r2SCAN+rVV10 + transition-state theory with a kT/h prefactor predicts that a Si dangling bond (backed by three O) near the interface of SiO2 on the polar faces of 4H-SiC (4.6 Å into the amorphous SiO2 from interface 1, the Si face, (0001), of 4H-SiC against SiO2, total charge 0, reaction: Si-H + HF → Si-F + H2) (remark: one path at one site in one model; not checked against measurements) has a log10 of the forward rate constant (s⁻¹) from the ZPE-corrected barrier at 125 °C of -5.5, a log10 of the forward rate constant (s⁻¹) from the ZPE-corrected barrier at 400 °C of 2.2, a log10 of the reverse-reaction rate per second with zero-point vibrational energy correction, 125 °C of -21.8 and a log10 of the reverse-reaction rate per second with zero-point vibrational energy correction, 400 °C of -7.4.
r2SCAN + transition-state theory with a kT/h prefactor gives an unsaturated bond on a Si atom bonded to three O atoms, close to the interface of SiO2 on Si0.75Ge0.25(001) strained to match Si (3.6 Å into the amorphous SiO2 from interface 2, total charge 0, reaction: Si-H + H2O → Si-OH + H2) (remark: one path at one site in one model; not checked against measurements) a log10 of the forward rate constant (s⁻¹) from the ZPE-corrected barrier at 125 °C of -4.3 and a log10 of the forward rate constant (s⁻¹) from the ZPE-corrected barrier at 400 °C of 3.0.
LC-ωPBE + transition-state theory with a kT/h prefactor gives an unsaturated bond on a Si atom bonded to three O atoms, close to the interface of SiO2 on Si0.5Ge0.5(001) strained to match Si (3.6 Å into the amorphous SiO2 from interface 2, total charge 0, reaction: Si• + H2 → Si-H + H) (remark: one path at one site in one model; the same calculation in HSE06 missed its lab check) a log10 of the forward rate constant (s⁻¹) from the ZPE-corrected barrier at 125 °C of 7.8, a log10 of the forward rate constant (s⁻¹) from the ZPE-corrected barrier at 400 °C of 10.1, a log10 of the reverse-reaction rate per second with zero-point vibrational energy correction, 125 °C of 10.3 and a log10 of the reverse-reaction rate per second with zero-point vibrational energy correction, 400 °C of 11.6.
HISS + transition-state theory with a kT/h prefactor predicts that O vacancy near the amorphous Al2O3/amorphous InGaZnO4 interface (6.4 Å into the amorphous InGaZnO4 from interface 1, total charge +2, reaction: H in the O vacancy + H on a nearby anion → the vacancy + H2) (remark: one path at one site in one model; may include a change elsewhere in the stack; not checked against measurements) has a log10 of the forward rate constant (s⁻¹) from the ZPE-corrected barrier at 125 °C of 6.3, a log10 of the forward rate constant (s⁻¹) from the ZPE-corrected barrier at 400 °C of 9.2, a log10 of the reverse-reaction rate per second with zero-point vibrational energy correction, 125 °C of 7.6 and a log10 of the reverse-reaction rate per second with zero-point vibrational energy correction, 400 °C of 10.0.
HSE06 + transition-state theory with a kT/h prefactor predicts that a •N=Si2 center near the Si3N4 interface with polar GaN surfaces (2.4 Å into the amorphous Si3N4 from interface 2, the N face, (000-1), of GaN against Si3N4, total charge 0, reaction: N• + H2 → N-H + H) (remark: one path at one site in one model; the released atom ends up bonded, not free; not checked against measurements) has a log10 of the forward rate constant (s⁻¹) from the ZPE-corrected barrier at 125 °C of 2.8 and a log10 of the forward rate constant (s⁻¹) from the ZPE-corrected barrier at 400 °C of 7.2.
r2SCAN + transition-state theory with a kT/h prefactor predicts that oxygen atom at a regular site near the amorphous SiO2/amorphous InGaZnO4 interface, structural model 2 (2.3 Å into the amorphous InGaZnO4 from interface 1, total charge +1, reaction: O-H → H on another O, sought towards the channel's middle) (remark: one path at one site in one model; not checked against measurements) has a log10 of the forward rate constant (s⁻¹) from the ZPE-corrected barrier at 125 °C of -2.3, a log10 of the forward rate constant (s⁻¹) from the ZPE-corrected barrier at 400 °C of 4.1, a log10 of the reverse-reaction rate per second with zero-point vibrational energy correction, 125 °C of 6.9 and a log10 of the reverse-reaction rate per second with zero-point vibrational energy correction, 400 °C of 9.6.
RPBE + transition-state theory with a kT/h prefactor gives a regular Al–O bond near the a-Al2O3/bixbyite In2O3(001) interface (0.4 Å into the amorphous Al2O3 from interface 1, total charge 0, reaction: Al-O + H2O → Al-OH + H-O) (remark: one path at one site in one model; the bonds that change differ from those named; not checked against measurements) a log10 of the forward rate constant (s⁻¹) from the ZPE-corrected barrier at 125 °C of -1.1, a log10 of the forward rate constant (s⁻¹) from the ZPE-corrected barrier at 400 °C of 4.8, a log10 of the reverse-reaction rate per second with zero-point vibrational energy correction, 125 °C of 0.2 and a log10 of the reverse-reaction rate per second with zero-point vibrational energy correction, 400 °C of 5.6.
HSE06 + transition-state theory with a kT/h prefactor predicts that an O vacancy near the interface of Al2O3 on Si(001) (1.4 Å into the amorphous Al2O3 from interface 1, the upper (001) face of Si against Al2O3, total charge +1, reaction: H in the O vacancy → the vacancy + H on a nearby anion) (remark: one path at one site in one model; not checked against measurements) has a log10 of the forward rate constant (s⁻¹) from the ZPE-corrected barrier at 125 °C of -18.9 and a log10 of the forward rate constant (s⁻¹) from the ZPE-corrected barrier at 400 °C of -5.7.
HSE06 + transition-state theory with a kT/h prefactor gives a Si dangling bond (backed by two N and one O) near the interface of Si4O5N2 on Si(001) (1.9 Å into the amorphous Si4O5N2 from interface 1, total charge 0, reaction: Si• + H2 → Si-H + H) (remark: one path at one site in one model; not checked against measurements) a log10 of the forward rate constant (s⁻¹) from the ZPE-corrected barrier at 125 °C of 6.1 and a log10 of the forward rate constant (s⁻¹) from the ZPE-corrected barrier at 400 °C of 9.1.
r2SCAN+rVV10 + transition-state theory with a kT/h prefactor predicts that near-interface trivalent silicon (two N back bonds, one O back bond), Si2N2O on Si(001) (3.4 Å into the amorphous Si2N2O from interface 2, total charge 0, reaction: Si-F + H2O → Si-OH + HF) (remark: one path at one site in one model; not checked against measurements) has a log10 of the forward rate constant (s⁻¹) from the ZPE-corrected barrier at 125 °C of -4.5 and a log10 of the forward rate constant (s⁻¹) from the ZPE-corrected barrier at 400 °C of 2.9.
HSE06 + transition-state theory with a kT/h prefactor gives Si DB with Si_2O backbonding near the HfO2/Si(001) interface (0.6 Å into the Si from interface 2, the lower (001) face of Si against HfO2, total charge 0, reaction: Si-H → bare Si + H in a nearby bond) (remark: one path at one site in one model; this method missed its lab check) a log10 of the forward rate constant (s⁻¹) from the ZPE-corrected barrier at 125 °C of -20.2, a log10 of the forward rate constant (s⁻¹) from the ZPE-corrected barrier at 400 °C of -6.4, a log10 of the reverse-reaction rate per second with zero-point vibrational energy correction, 125 °C of 7.1 and a log10 of the reverse-reaction rate per second with zero-point vibrational energy correction, 400 °C of 9.7.
LC-ωPBE + transition-state theory with a kT/h prefactor predicts that a Si dangling bond (backed by three Si, a centre of the Pb family) near the interface of interface between SiO2 and Si(110) (0.7 Å into the Si from interface 2, total charge 0, reaction: Si• + H2 → Si-H + H) (remark: one path at one site in one model; the bonds that change differ from those named; the released atom ends up bonded, not free; the same calculation in HSE06 missed its lab check) has a log10 of the forward rate constant (s⁻¹) from the ZPE-corrected barrier at 125 °C of 1.3, a log10 of the forward rate constant (s⁻¹) from the ZPE-corrected barrier at 400 °C of 6.3, a log10 of the reverse-reaction rate per second with zero-point vibrational energy correction, 125 °C of 8.0 and a log10 of the reverse-reaction rate per second with zero-point vibrational energy correction, 400 °C of 10.2.
r2SCAN + transition-state theory with a kT/h prefactor gives a Ga dangling bond backed by two As atoms and one O atom near the Al2O3 interface with the cation-terminated (001) face of In0.5Ga0.5As (0.5 Å into the In0.5Ga0.5As from interface 1, the upper cation-terminated (001) face of In0.5Ga0.5As against Al2O3, total charge -1, reaction: Ga-H + H in a bond of the channel → bare Ga + H2) (remark: one path at one site in one model; the bonds that change differ from those named; not checked against measurements) a log10 of the forward rate constant (s⁻¹) from the ZPE-corrected barrier at 125 °C of 8.1, a log10 of the forward rate constant (s⁻¹) from the ZPE-corrected barrier at 400 °C of 10.3, a log10 of the reverse-reaction rate per second with zero-point vibrational energy correction, 125 °C of 9.3 and a log10 of the reverse-reaction rate per second with zero-point vibrational energy correction, 400 °C of 11.0.
r2SCAN+rVV10 + transition-state theory with a kT/h prefactor predicts that regular network Zn-O bond near the interface of a-In3GaZn2O8 with an a-HfO2 overlayer (0.4 Å into the amorphous HfO2 from interface 2, total charge 0, reaction: Zn-O + H2 → Zn-H + H-O) (remark: one path at one site in one model; the bonds that change differ from those named; not checked against measurements) has a log10 of the forward rate constant (s⁻¹) from the ZPE-corrected barrier at 125 °C of 3.0, a log10 of the forward rate constant (s⁻¹) from the ZPE-corrected barrier at 400 °C of 7.3, a log10 of the reverse-reaction rate per second with zero-point vibrational energy correction, 125 °C of 4.6 and a log10 of the reverse-reaction rate per second with zero-point vibrational energy correction, 400 °C of 8.3.
r2SCAN + transition-state theory with a kT/h prefactor gives regular network O atom close to the interface of amorphous HfO2 on amorphous InGaZn4O7 (3.1 Å into the amorphous HfO2 from interface 2, total charge +1, reaction: O-H → H on another O, sought towards the channel's middle) (remark: one path at one site in one model; not checked against measurements) a log10 of the forward rate constant (s⁻¹) from the ZPE-corrected barrier at 125 °C of 10.9 and a log10 of the forward rate constant (s⁻¹) from the ZPE-corrected barrier at 400 °C of 11.9.
r2SCAN + transition-state theory with a kT/h prefactor gives threefold-coordinated Si atom bonded to two Si and one O, close to the interface of HfO2/SiO2 on Si(001) (0.5 Å into the Si from interface 4, the lower (001) face of Si against SiO2, total charge 0, reaction: Si-H → bare Si + H on a nearby anion) (remark: one path at one site in one model; the same calculation in HSE06 missed its lab check) a log10 of the forward rate constant (s⁻¹) from the ZPE-corrected barrier at 125 °C of -20.2 and a log10 of the forward rate constant (s⁻¹) from the ZPE-corrected barrier at 400 °C of -6.4.